Simulation summary

PBEsol predicts that HfSeH2 (space group R3m) has a shear modulus (Hill average) of 78.14 GPa, a Young's modulus (Hill average) of 191.8 GPa, an elastic constant C11 of 248.5 GPa, an elastic constant C12 of 68.59 GPa, an elastic constant C13 of 40.14 GPa and an elastic constant C33 of 261.9 GPa.
MACE-MPA-0 (machine-learned potential) predicts that Ni5PtCu4Ga2 (space group C2/m) has a shear modulus (Hill average) of 64.32 GPa, a Young's modulus (Hill average) of 170.7 GPa, a highest zone-centre vibration of the computed cell of 250.2 cm⁻¹, an energy of mixing from Ni3Cu2Ga and Pt3Cu2Ga in the Cmmm structure of 8.593 meV/atom, a Poisson's ratio (Hill average) of 0.327 and a longitudinal speed of sound in a polycrystal of 4.992 km/s.
MACE-MPA-0 (machine-learned potential) gives BaZn2PtAu (space group I4mm) a shear modulus (Hill average) of 18.38 GPa, a Young's modulus (Hill average) of 50.37 GPa, an elastic constant C11 of 96.33 GPa, an elastic constant C12 of 36.78 GPa, an elastic constant C13 of 59.26 GPa and an elastic constant C33 of 79.95 GPa.
PET-OMAD-S (machine-learned potential) predicts that Zr2MgIn (space group Cmmm) has a shear modulus (Hill average) of 35.23 GPa, a Young's modulus (Hill average) of 92.69 GPa, a Poisson's ratio (Hill average) of 0.316, a longitudinal speed of sound in a polycrystal of 4.545 km/s, a transverse speed of sound in a polycrystal of 2.360 km/s and an elastic Debye temperature of 284.5 K.
PET-MAD-S 1.6 (machine-learned potential) predicts that In6BAs7 (space group R3m) has a shear modulus (Hill average) of 23.89 GPa, a Young's modulus (Hill average) of 63.09 GPa, an elastic constant C11 of 85.73 GPa, an elastic constant C12 of 46.97 GPa, an elastic constant C13 of 34.50 GPa and an elastic constant C33 of 125.8 GPa.
PET-OMAD-S (machine-learned potential) predicts that Ca2AuAl7 (space group P4mm) has a shear modulus (Hill average) of 30.90 GPa, a Young's modulus (Hill average) of 79.83 GPa, an elastic constant C11 of 90.21 GPa, an elastic constant C12 of 45.96 GPa, an elastic constant C13 of 45.34 GPa and an elastic constant C33 of 127.6 GPa.
LDA gives InAlO3 (space group P2_1/m) a shear modulus (Hill average) of 65.72 GPa, a Young's modulus (Hill average) of 172.1 GPa, a Poisson's ratio (Hill average) of 0.309, a longitudinal speed of sound in a polycrystal of 6.784 km/s and a transverse speed of sound in a polycrystal of 3.563 km/s.
PET-MAD-S 1.6 (machine-learned potential) gives sodium trichlorostannate (space group R3c) a shear modulus (Hill average) of 4.99 GPa, a Young's modulus (Hill average) of 12.49 GPa, an elastic constant C11 of 16.97 GPa, an elastic constant C12 of 8.98 GPa, an elastic constant C13 of 3.54 GPa and an elastic constant C33 of 12.52 GPa.